Computed values

Task: estimate the r²SCAN with HSE06 band edges result for an Os3Co gate electrode on a-SiO2 (remark: a learned potential made the glass; doubtful).
Answer: φBp 4.689 eV

Q: What does r²SCAN+rVV10 with HSE06 band edges give for Hf (0001)/ML BiOBr (remark: this method failed a lab check: a barrier's change between two contacts, against spectra)?
A: The φBp is 3.792 eV.

Q: What does r²SCAN with HSE06 band edges give for a crystalline Ir3Tc gate electrode on a-ZrO2 (remark: a learned potential made the glass; doubtful)?
A: The φBp is 3.213 eV.

Q: What does r²SCAN with HSE06 band edges give for a crystalline MoC gate electrode on a-ZrO2, interfacial oxygen 4.5 nm⁻² (remark: a learned potential made the glass; doubtful)?
A: The φBp is 3.818 eV.

Task: estimate the r²SCAN with HSE06 band edges result for a Be3Al gate electrode on a-ZrO2 (remark: a learned potential made the glass; doubtful).
Answer: φBp 4.268 eV

Q: What does r²SCAN with HSE06 band edges give for a largely disordered Zr3Lu gate electrode on a-ZrO2, interfacial oxygen 7 nm⁻² (remark: a learned potential made the glass; doubtful)?
A: The φBp is 4.342 eV.

Q: What does r²SCAN with HSE06 band edges give for an Au3Al gate electrode on a-ZrO2 (remark: a learned potential made the glass; doubtful)?
A: The φBp is 3.728 eV.

Q: What does r²SCAN with HSE06 band edges give for a crystalline NbZr gate electrode on a-ZrO2 (remark: a learned potential made the glass; doubtful)?
A: The φBp is 4.276 eV.

Task: estimate the r²SCAN with dielectric-dependent hybrid r²SCAN band edges result for an epitaxial BaO/Si (100) stack, with 6 added O atoms (remark: this method failed its lab check).
Answer: valence band offset (VBO, barrier for holes) 1.90 eV and internal photoemission barrier 2.24 eV

Q: What does r²SCAN with HSE06 band edges give for a Pt3Ta gate electrode on a-Al2O3 (remark: a learned potential made the glass; doubtful)?
A: The φBp is 3.727 eV.

Q: What does r²SCAN with HSE06 band edges give for a crystalline TaTiC2 gate electrode on a-ZrO2, interfacial oxygen 2 nm⁻² (remark: a learned potential made the glass; doubtful)?
A: The φBp is 2.757 eV.

Task: estimate the r²SCAN with HSE06 band edges result for a Nb3Pt gate electrode on a-Al2O3 (remark: a learned potential made the glass; doubtful).
Answer: φBp 4.383 eV